Simulation summary

SevenNet-0 (machine-learned potential) run on Sc2InAl3Cu3O12 (No. 8) finished: arithmetic mean of the Voigt and Reuss shear moduli = 36.05 GPa, E_VRH = 100.6 GPa, Poisson's ratio (Voigt–Reuss–Hill average) = 0.396, speed of sound (longitudinal, polycrystalline) = 6.655 km s⁻¹, v_t (polycrystal) = 2.765 km s⁻¹, Debye characteristic temperature from elastic data = 416.2 K
DFT-PBEsol run on Ge9C (No. 8) finished: cell volume per atom = 20.4 Å^3/atom